formula & symmetry & functional & result \\
\hline
Ni$_2$AuIn$_2$ & No. 156 & DFT-PBEsol & c$_{33}$ 261.1 GPa; c$_{44}$ 36.08 GPa; directionally averaged bare plasma frequency 5.640 eV; ω$_p$ (basal plane) 6.252 eV; ħω_p,c 4.154 eV; ρ$_{0λ}$ averaged over transport directions 10.17 10⁻¹⁶ Ω m² \\
Ti$_5$HfCN$_5$ & No. 156 & DFT-PBEsol & c$_{33}$ 508.8 GPa; c$_{44}$ 221.3 GPa; Voigt-Reuss-Hill Poisson ratio ν$_{VRH}$ 0.224; speed of sound (longitudinal, polycrystalline) 8.776 km s⁻¹; polycrystalline transverse sound velocity 5.236 km s⁻¹; θ$_D$ from the mean sound velocity 807.4 K \\
ZrWGe$_2$Si$_2$ & No. 99 & DFT-PBEsol & c$_{33}$ 304.1 GPa; c$_{44}$ 164.2 GPa; directionally averaged bare plasma frequency 4.624 eV; ω$_p$ (basal plane) 5.098 eV; ħω_p,c 3.487 eV; ρ$_{0λ}$ averaged over transport directions 15.83 10⁻¹⁶ Ω m² \\
NaBa$_2$TlI$_6$ & No. 146 & DFT-PBEsol & c$_{33}$ 14.22 GPa; c$_{44}$ 4.18 GPa; Voigt-Reuss-Hill Poisson ratio ν$_{VRH}$ 0.399; speed of sound (longitudinal, polycrystalline) 1.980 km s⁻¹; polycrystalline transverse sound velocity 0.813 km s⁻¹; θ$_D$ from the mean sound velocity 76.04 K \\
KGaAsH & No. 156 & DFT-PBEsol & c$_{33}$ 35.54 GPa; c$_{44}$ 21.24 GPa; Voigt-Reuss-Hill Poisson ratio ν$_{VRH}$ 0.226; speed of sound (longitudinal, polycrystalline) 4.188 km s⁻¹; polycrystalline transverse sound velocity 2.493 km s⁻¹; θ$_D$ from the mean sound velocity 298.6 K \\
YZr2N3 & P-3m1 & DFT-PBEsol & c$_{33}$ 425.0 GPa; c$_{44}$ 177.7 GPa; Voigt-Reuss-Hill Poisson ratio ν$_{VRH}$ 0.224; speed of sound (longitudinal, polycrystalline) 8.021 km s⁻¹; polycrystalline transverse sound velocity 4.783 km s⁻¹; θ$_D$ from the mean sound velocity 679.5 K \\
Pt$_4$Zn$_3$Al & No. 139 & DFT-PBEsol & c$_{33}$ 265.9 GPa; c$_{44}$ 85.19 GPa; Voigt-Reuss-Hill Poisson ratio ν$_{VRH}$ 0.326; speed of sound (longitudinal, polycrystalline) 4.580 km s⁻¹; polycrystalline transverse sound velocity 2.328 km s⁻¹; θ$_D$ from the mean sound velocity 322.2 K \\
LiCaTeI & No. 160 & DFT-PBEsol & c$_{33}$ 25.46 GPa; c$_{44}$ 2.96 GPa; Voigt-Reuss-Hill Poisson ratio ν$_{VRH}$ 0.411; speed of sound (longitudinal, polycrystalline) 2.574 km s⁻¹; polycrystalline transverse sound velocity 1.002 km s⁻¹; θ$_D$ from the mean sound velocity 100.0 K \\